DFT results

## niobium copper silicide Nb<sub>4</sub>CuSi (space group No. 124)
HSE06 hybrid DFT results
mean density of states in a window of roughly ±0.4 eV centred on E<sub>F</sub>: 0.661 states/eV per atom

## Fe2MnGeN (space group I4/mcm)
MACE-MPA-0 (machine-learned potential) results
remark: not the ground state
volume per atom: 10.7 Å^3/atom

## barium phosphide BaP<sub>3</sub> (space group No. 12), Sn on the P site (Sn<sub>P</sub>) (3-fold site), substituted fraction x = 1/24
MACE-MPA-0 (machine-learned potential) results
substitution energy: 0.57 eV

## KYO2 (space group P63/mmc), (11-20) surface, 6.9 Å film
r²SCAN+D3(BJ) results
specific surface energy: 1.31 J/m2

## Cr-Pd compound CrPd<sub>4</sub> (space group No. 87), (001) facet, 7.7 Å thick
MS1 results
remark: not the ground state
magnetic moment: 0.69 μ_B/atom

## Mg-Pd-Ag compound Mg<sub>4</sub>Pd<sub>2</sub>Ag<sub>3</sub> (space group No. 164), (10-10) facet, 15.6 Å thick
r2SCAN meta-GGA results
E<sub>vac</sub> − E<sub>F</sub>: 4.03 eV

## vanadium palladium nickel germanide VPd<sub>2</sub>NiGe<sub>2</sub> (space group No. 115), (001) facet, 13.3 Å thick
r2SCAN meta-GGA results
mean density of states in a window of roughly ±0.2 eV centred on E<sub>F</sub>: 0.522 states/eV per atom
spin polarisation of the electronic states near the Fermi level: -30.66 %
maximum site-projected spin moment: 1.821 Bohr magnetons

## Al<sub>2</sub>AsSb (space group No. 156), (11-20) facet, 4.2 Å thick
HSE12 results
remark: doubtful: it includes the strain energy of another functional's geometry
specific surface energy: 0.53 J/m2

## Nb<sub>2</sub>Pt<sub>3</sub>S<sub>6</sub>Se<sub>4</sub> (space group No. 156), neutral Pt on the S site (Pt<sub>S</sub>) (site 3 of 6), 45-atom cell, μ<sub>i</sub> = μ<sub>i</sub>(pure element)
DFT-LDA results
remark: doubtful: it includes the strain energy of another functional's geometry
E<sub>form</sub>: 1.21 eV

## Cu<sub>3</sub>Ga<sub>3</sub>Se<sub>2</sub>Te<sub>4</sub> (space group No. 5), Ni on the Cu site (Ni<sub>Cu</sub>) (site 3 of 3), 8.33% Ni-doped
revPBE0 results
cell spin magnetic moment: 1 Bohr magnetons
maximum site-projected spin moment: 0.941 Bohr magnetons

## AlIn<sub>2</sub>NP<sub>2</sub> (space group No. 44)
LAK results
m<sub>e</sub>*: 0.15 mₑ

## stannite Cu<sub>2</sub>SiTe<sub>4</sub>Zn, As on the Zn site (As<sub>Zn</sub>), substituted fraction x = 1/4
HSE06 hybrid DFT results
remark: doubtful: it includes the strain energy of another functional's geometry
substitution energy: 2.71 eV

## calcium rhodium silicide CaRh<sub>2</sub>Si<sub>2</sub> (space group No. 139), Ga on the Si site (Ga<sub>Si</sub>), substituted fraction x = 1/10
HSE06 hybrid DFT results
substitution energy: 0.57 eV

## SeTe<sub>5</sub>Zn<sub>6</sub> (space group No. 25)
r2SCAN meta-GGA results
unit cell dimension a: 4.276 Å
b lattice parameter: 12.83 Å
c: 6.024 Å

## AgCrO3F (space group C2/m), sheet, 2 layers
r²SCAN+D3(BJ) results
hole effective mass (harmonic mean over directions): 2.292 mₑ

## Ba-Sr-Ag-Bi compound BaSrAgBi (space group No. 216), (110) facet, 8.6 Å thick
DFT (PBEsol) results
remark: doubtful
E<sub>vac</sub> − E<sub>F</sub>: 2.87 eV